1. amorphous Hf51Al38La11 oxide: r2SCAN+rVV10 (remark: a learned potential made the glass) density 6.996 g/cm³, Young's modulus 136 GPa, mean coordination of the cations 5.76, mean bond length 2.070 Å, formation energy -3.55 eV/atom
2. a-SiAlCaOx (Si:Al:Ca = 62:22:16): r2SCAN+rVV10 (remark: a learned potential made the glass) density 2.594 g/cm³, Young's modulus 80.3 GPa, mean coordination of the cations 4.43, mean bond length 1.844 Å, formation energy -3.10 eV/atom
3. a-TaSiTiOx (Ta:Si:Ti = 72:21:7): r2SCAN+rVV10 (remark: a learned potential made the glass) density 6.050 g/cm³, Young's modulus 83.6 GPa, mean coordination of the cations 5.12, mean bond length 1.888 Å, formation energy -3.02 eV/atom
4. amorphous tin indium gallium oxide (Sn0.64In0.31Ga0.05O1.82): r2SCAN+rVV10 (remark: a learned potential made the glass) density 6.602 g/cm³, Young's modulus 121 GPa, mean coordination of the cations 5.75, mean bond length 2.088 Å, formation energy -1.77 eV/atom
5. a-Si–Se–S (40 at.% Si, 52 at.% Se and 8 at.% S): r2SCAN+rVV10 (remark: a learned potential made the glass) density 3.108 g/cm³, Young's modulus 20.0 GPa, mean coordination 2.80, mean bond length 2.286 Å, formation energy -0.357 eV/atom
6. amorphous Ni–B–P alloy (62 at.% Ni, 13 at.% B and 25 at.% P): DFT (r2SCAN) (remark: a learned potential made the glass) density 7.026 g/cm³, mean coordination 10.2, mean bond length 2.371 Å, formation energy -0.315 eV/atom
7. a-Ge–Si–Te–Se (30 at.% Ge, 20 at.% Si, 19 at.% Te and 31 at.% Se): a learned potential density 4.216 g/cm³, number density 33.35 atoms/nm³, mean coordination 3.022
8. a-HfTiAlSiOx (Hf:Ti:Al:Si = 35:29:20:16): r2SCAN+rVV10 (remark: a learned potential made the glass) density 5.584 g/cm³, Young's modulus 125 GPa, mean coordination of the cations 5.45, mean bond length 1.952 Å, formation energy -3.35 eV/atom
9. amorphous Ta68Al32 oxide: r2SCAN+rVV10 (remark: a learned potential made the glass) density 6.603 g/cm³, Young's modulus 97.0 GPa, mean coordination of the cations 5.26, mean bond length 1.915 Å, formation energy -3.07 eV/atom
10. amorphous Fe62B28Si10: DFT (r2SCAN) (remark: a learned potential made the glass) density 6.750 g/cm³, mean coordination 11.7, mean bond length 2.413 Å, formation energy -0.0418 eV/atom
11. amorphous Fe–Co–Ni–B alloy (55 at.% Fe, 13 at.% Co, 12 at.% Ni and 20 at.% B): DFT (r2SCAN) (remark: a learned potential made the glass) density 7.633 g/cm³, mean coordination 12.1, mean bond length 2.451 Å, formation energy 0.0112 eV/atom
12. a-Zr-La-Al-O-N (cation ratio Zr:La:Al = 47:28:25, N/(N+O) = 0.35): r2SCAN+rVV10 (remark: a learned potential made the glass) density 5.257 g/cm³, Young's modulus 113 GPa, mean coordination of the cations 5.58, mean bond length 2.204 Å, formation energy -2.84 eV/atom
13. a-Ge–As–P–Te (20 at.% Ge, 26 at.% As, 14 at.% P and 40 at.% Te): r2SCAN+rVV10 (remark: a learned potential made the glass) density 4.988 g/cm³, Young's modulus 26.2 GPa, mean coordination 2.86, mean bond length 2.549 Å, formation energy 0.102 eV/atom
14. a-SiHfAlOx (Si:Hf:Al = 39:37:24): r2SCAN+rVV10 (remark: a learned potential made the glass) density 5.011 g/cm³, Young's modulus 95.8 GPa, mean coordination of the cations 4.77, mean bond length 1.869 Å, formation energy -3.27 eV/atom
15. a-AlBZrOx (Al:B:Zr = 71:22:7): r2SCAN+rVV10 (remark: a learned potential made the glass) density 3.109 g/cm³, Young's modulus 117 GPa, mean coordination of the cations 4.37, mean bond length 1.778 Å, formation energy -3.08 eV/atom
16. a-TaBaOx (Ta:Ba = 55:45): r2SCAN+rVV10 (remark: a learned potential made the glass) density 6.733 g/cm³, Young's modulus 55.4 GPa, mean coordination of the cations 6.51, mean bond length 2.403 Å, formation energy -3.22 eV/atom